DFT results

## Al2Ru [I4/mmm], neutral Ru antisite on the Al site, Al-rich case, periodic cell with 27 atoms
GGA-PBEsol results
remark: doubtful: it includes the strain energy of another functional's geometry
defect formation energy: 3.82 eV

## BiNbLi2O6 [R-3], neutral Nb-site vacancy, 40 atoms per supercell, pure elements as reference
GGA-PBEsol results
defect formation energy: 17.83 eV

## SnSi [R3m]
r²SCAN results
electronic density of states near the Fermi level (within about 0.4 eV): 0.162 states/eV per atom

## Cu2ZnCdMg2O6 [Cm]
GGA-PBE results
calculated Eg: 0.00 eV

## InSb, (110) film, about 9 Å thick, with As for the outermost Sb
GGA-PBEsol results
ionization potential (IP): 4.77 eV

## ZrHfCl8 [P2]
r²SCAN results
remark: doubtful: it includes the strain energy of another functional's geometry
ΔH_mix relative to HfCl4 (P2/c) and ZrCl4 (P2/c): -0.197 meV/atom

## Sr2PdO3 [Immm], neutral O vacancy (next to 1 Pd), under +3.6% of biaxial strain in the (001) plane, 30-atom cell
HSE06@PBE results
calculated maximum gap around the Fermi energy: 0.617 eV
calculated energy of the lowest unoccupied state relative to the highest occupied state: 0.540 eV

## BaGa2As2 [P21/c], (010) surface, 4.9 Å film
HSE06@PBE results
calculated Eg: 0.97 eV

## Zn2MgO3 [P3m1], neutral Mg antisite on the Zn site (site 1 of 2), +0.75% biaxial strain in the (0001) plane (cubic {111}), 24-atom supercell, referenced to the pure elements
PET-OMat-S (machine-learned potential) results
defect formation energy: -2.36 eV

## InScYN3 [Amm2]
B3LYP results
calculated Eg: 2.34 eV

## Bi2Te3 [R-3m], sheet, 2 layers
PET-OMAD-S+D3(BJ) (machine-learned potential) results
cleavage energy Ecl: 0.72 J m⁻²

## Si3H [P-3m1], two-dimensional (2D) nanosheet, 2-layer-thick film
WC results
ionization potential (IP): 4.58 eV